DFT results

Calculations on lanthanum zirconate pyrochlore (element: La) with r2SCAN, harmonic yield an RMS displacement of La along one axis at 298 K (r2SCAN) of 0.081 Å.